Computed values

## Nb4Pt intermetallic in Fmmm
vdW-DF2 results
density of states within about 0.2 eV of the Fermi level: 1.219 states/eV per atom